r²SCAN+rVV10 gives Cs2UNpS4 (P2/m) a Cs 5p electron count per atom (filled states) of 5.9, an occupied Cs 5p band center relative to the Fermi level of -10.37 eV, a U 6d electron count per atom (filled states) of 2.1, a U 5f electron count per atom (filled states) of 3.1, an occupied U 5f band center relative to the Fermi level of -0.81 eV and a Np 6d electron count per atom (filled states) of 2.0.

r²SCAN+rVV10 shifted to the HSE06 gap gives RbAgMgS2 (Cmme) a direct absorption onset at α = 1 μm⁻¹ of 3.40 eV, a calculated absorption edge offset above Eg of 0.21 eV, a direct absorption onset at α = 10 μm⁻¹ of 4.18 eV, a direct absorption coefficient at 589 nm of 0.00 per μm and an ideal solar conversion efficiency of a 0.5 micron thick PV cell without phonon-assisted absorption of 1.7 %.